Simulation summary

When CaZrN2 (space group R-3m) is calculated with HSE06, the computed bandgap is 1.4 eV.
We ran HSEsol on BiScO4 (space group P2/c) and found that its computed bandgap is 2.9 eV.
We ran HSE06 on Sr6BiFe(BO3)6 (space group R-3) and found that its computed bandgap is 3.3 eV.
We ran HSE06 on Zn4TeSe3 (space group I-42m) and found that its computed bandgap is 2.3 eV.
We ran PBE0 on Zr2SnO6 (space group C2/m) and found that its computed bandgap is 5.5 eV.
When CaAu2O4 (space group I41/a) is calculated with DD-r2SCANH with spin-orbit coupling, the computed bandgap is 3.4 eV.
When Mg7CdZn4O12 (space group P3m1) is calculated with r2SCANh, the computed bandgap is 3.8 eV.
We ran HSE06 on Mg17Zn9RuO27 (space group R3m) and found that its computed bandgap is 2.8 eV.
When Sr2Zn3As2O2 (space group I4/mmm) is calculated with HSE06, the computed bandgap is 1.5 eV.
We ran HSE06 on InNbO3 (space group R-3) and found that its computed bandgap is 1.1 eV.
When ZrS3 (space group P21/m) is calculated with HSE06, the computed bandgap is 1.9 eV. Experimentally, ZrS3 (P21/m) has an optical gap of 2.17 eV (monoclinic, single crystal, optical transmission).
When distorted infinite-layer CaFeO2 is calculated with r2SCAN+U, the computed bandgap is 2.3 eV.